YPd2Al3 (space group P6/mmm) by DFT (LDA) => density of states within about 0.2 eV of the Fermi level 0.425 states/eV per atom
Ta3V2Ni (space group Cmmm) by DFT-PBEsol => density of states within about 0.2 eV of the Fermi level 1.165 states/eV per atom
Rh₂CoPtAl₄ (space group #166), +1% biaxial strain in the (0001) plane by DFT (LDA) => density of states within about 0.2 eV of the Fermi level 0.609 states/eV per atom, spin polarisation near the Fermi level 9.25 %, largest spin moment on one atom 0.459 μB
L10 MnPd (space group #123) by DFT-PBEsol (remark: not the ground state; doubtful) => density of states within about 0.2 eV of the Fermi level 0.462 states/eV per atom
TiIrCuIn (space group F-43m), -1.6% biaxial strain in the (111) plane by DFT (r2SCAN) => density of states within about 0.2 eV of the Fermi level 0.767 states/eV per atom, mean Fermi velocity 3.162 10⁵ m/s, energy relative to the unstrained cell 6.563 meV/atom, mean in-plane stress, positive in tension -3.989 GPa
Pt₅CuP (space group #123) by DFT (LDA) => density of states within about 0.2 eV of the Fermi level 0.736 states/eV per atom
Sc₄CoCu₃ (space group #123), -1.2% biaxial strain in the (001) plane by hybrid DFT (HSE06) => density of states within about 0.2 eV of the Fermi level 0.521 states/eV per atom, spin polarisation near the Fermi level 3.67 %
LaZnAg₃Si₂ (space group #38) by DFT (r2SCAN) (remark: doubtful: the k-mesh, or the interpolation on it, may be too coarse) => density of states within about 0.2 eV of the Fermi level 0.299 states/eV per atom
Ge₃SnC₆ (space group #160) by vdW-DF2 => density of states within about 0.2 eV of the Fermi level 0.133 states/eV per atom
Cr3Al2B2 (space group Cmmm), -1% biaxial strain in the (001) plane by DFT (r2SCAN) (remark: not the ground state) => density of states within about 0.2 eV of the Fermi level 0.343 states/eV per atom, spin polarisation near the Fermi level -65.65 %, largest spin moment on one atom 2.579 μB, energy relative to the unstrained cell 2.873 meV/atom, mean in-plane stress, positive in tension -4.285 GPa
A15 Mo3Pt (space group Pm-3n) by DFT-PBEsol => density of states within about 0.2 eV of the Fermi level 1.025 states/eV per atom
Y4Ag3Cd (space group P4/mmm) by DFT-PBEsol => density of states within about 0.2 eV of the Fermi level 0.781 states/eV per atom
ScRh₃B (space group #221) by SCAN => density of states within about 0.2 eV of the Fermi level 0.605 states/eV per atom
MnVCo3Ni3 (space group Amm2) by DFT (r2SCAN) (remark: doubtful) => density of states within about 0.2 eV of the Fermi level 0.631 states/eV per atom, spin polarisation near the Fermi level -37.99 %, largest spin moment on one atom 3.396 μB
NbVN₂ (space group #25), +1% uniaxial strain along [010] by DFT-PBEsol => density of states within about 0.2 eV of the Fermi level 0.138 states/eV per atom, energy relative to the unstrained cell 1.542 meV/atom, uniaxial stress, positive in tension 5.340 GPa
PdCuSn₄ (space group #123), on the lattice of PdAgSn4 by hybrid DFT (HSE06) => density of states within about 0.2 eV of the Fermi level 0.367 states/eV per atom, shear modulus (Hill average) 12.46 GPa, Young's modulus (Hill average) 34.65 GPa, elastic constant C11 59.22 GPa, elastic constant C12 49.76 GPa, elastic constant C13 45.29 GPa
NbRu₂Zn (space group #225) by hybrid DFT (HSE06) => density of states within about 0.2 eV of the Fermi level 0.582 states/eV per atom, mean Fermi velocity 5.155 10⁵ m/s
Y₃PSb₂ (space group #164), +1.5% biaxial strain in the (0001) plane, other dimensions held by AM05 => density of states within about 0.2 eV of the Fermi level 0.178 states/eV per atom, energy relative to the unstrained cell 6.035 meV/atom, mean in-plane stress, positive in tension 2.327 GPa
TaSn2S2Se4 (space group C2/m), +2.25% shear strain between [010] and [100] by HSE06+D3(BJ) => density of states within about 0.2 eV of the Fermi level 0.106 states/eV per atom
Ti₃NiS₆ (space group #148), +1.6% biaxial strain in the (0001) plane, other dimensions held by BEEF-vdW => density of states within about 0.2 eV of the Fermi level 0.408 states/eV per atom, energy relative to the unstrained cell 4.481 meV/atom, mean in-plane stress, positive in tension 2.789 GPa
BaLi₄Y₄ (space group #139) by MS1 => density of states within about 0.2 eV of the Fermi level 0.998 states/eV per atom
AgAuNiSn (space group P3m1), at 2.5 GPa by DFT-PBEsol => density of states within about 0.2 eV of the Fermi level 0.403 states/eV per atom, mean Fermi velocity 5.847 10⁵ m/s
Zr₄N₅ (space group #87) by MS0 => density of states within about 0.2 eV of the Fermi level 0.189 states/eV per atom
Ni₃Cu₂Ga (space group #65), +3% uniaxial strain along [001], other dimensions held by DFT-PBEsol => density of states within about 0.2 eV of the Fermi level 0.605 states/eV per atom, energy relative to the unstrained cell 6.537 meV/atom, uniaxial stress, positive in tension 6.243 GPa
VIr₇ (space group #187) by r2SCAN+rVV10 => density of states within about 0.2 eV of the Fermi level 0.820 states/eV per atom
PdCo₂Pt₅Ni₂ (space group #10), +2% uniaxial strain along [100], other dimensions held by hybrid DFT (HSE06) => density of states within about 0.2 eV of the Fermi level 0.288 states/eV per atom, spin polarisation near the Fermi level -7.42 %, largest spin moment on one atom 2.490 μB, energy relative to the unstrained cell 5.426 meV/atom, uniaxial stress, positive in tension 5.909 GPa
TaTiSi (space group #189), on the lattice of TaMoSi by DFT (LDA) => density of states within about 0.2 eV of the Fermi level 0.830 states/eV per atom
Ru₂O₃ (space group #12) by N12 => density of states within about 0.2 eV of the Fermi level 0.523 states/eV per atom
Hf4CrC2N3 (space group I4mm) by DFT-PBEsol (remark: not the ground state) => density of states within about 0.2 eV of the Fermi level 0.386 states/eV per atom, spin polarisation near the Fermi level 33.02 %, largest spin moment on one atom 1.914 μB
HfTiNi2Si2 (space group Amm2), +3% biaxial strain in the (001) plane by SCAN (remark: doubtful: the average over energy may be far from the value at the Fermi level itself, and can even change the other way) => density of states within about 0.2 eV of the Fermi level 0.587 states/eV per atom
KScRu2O6 (space group P4/mmm), at 12 GPa by LDA (VWN) => density of states within about 0.2 eV of the Fermi level 0.537 states/eV per atom
Fe7Sn (space group I4/mmm) by hybrid DFT (HSE06) => density of states within about 0.2 eV of the Fermi level 0.460 states/eV per atom, spin polarisation near the Fermi level -48.00 %, largest spin moment on one atom 3.035 μB